Simulation summary

| Compound | System | Method | Remark | Result |
|---|---|---|---|---|
| substitutional Ru at the Mo site 1.1 Å below the Si-terminated (112) surface of tetragonal MoSi$_2$ | - | BEEF-vdW on rescaled rev-vdW-DF2 geometries | the same calculation in rev-vdW-DF2 missed its lab check on pure metals | substitution energy E$_{sub}$ (Ru on the Mo site, elemental solid reference states) -0.34 eV; solute segregation energy (zero at the corresponding site 5.0 Å deep, negative where this site is more stable) -0.38 eV |
| Pt_Pd in Pd(111) (site depth 2.3 Å) | - | RPBE on rescaled rev-vdW-DF2 geometries | the same calculation in rev-vdW-DF2 missed its lab check on pure metals | substitution energy E$_{sub}$ (Pt on the Pd site, elemental solid reference states) -0.05 eV; solute segregation energy (zero at the corresponding site 4.5 Å deep, negative where this site is more stable) 0.04 eV |
| Al/Co-terminated CoAl(110) with one Co atom 2.1 Å below the surface replaced by Si | - | RPBE on rescaled rev-vdW-DF2 geometries | the same calculation in rev-vdW-DF2 missed its lab check on pure metals; metastable, as a structure with a displaced host atom lies lower | Si-on-Co substitutional formation energy E$_{form}$ with chemical potentials from the elemental solids (Co ferromagnetic) 1.19 eV; solute segregation energy (zero at the corresponding site 4.1 Å deep, negative where this site is more stable) -0.88 eV |
| TiSi$_2$(111) (Strukturbericht C54, Si termination) with As on one top-plane Si site | axis convention a < b < c | rev-vdW-DF2 | this method missed its lab check on pure metals; the clean surface is partly reconstructed | substitution energy of As for Si (As referenced to gas-phase AsH$_3$ minus 3/2 H$_2$, Si to solid Si) -1.44 eV; solute segregation energy (zero at the corresponding site 4.4 Å deep, negative where this site is more stable) -0.71 eV |